| formula | case | functional | remark | quadrupole coupling C_Q of ²H [MHz] | field-gradient asymmetry η |
|---|---|---|---|---|---|
| Ga<sub>2</sub>O<sub>3</sub> with an amorphous structure | H atom (neighbours Ga at 1.60 Å (which has 3 O), Ga at 1.98 Å (4 O); nearest O at 2.62 and 2.64 Å) at an O vacancy holding two H (charge 0; as two H on metals; the missing O was bonded to 3 Ga; nearest metals Ga at 1.7 Å, Ga at 2.1 Å, Ga at 2.9 Å, Ga at 3.2 Å and Ga at 3.5 Å) | HSE06 on r2SCAN geometries | such values missed their lab check, which had only other elements; a learned potential made the glass | 0.071 | 0.31 |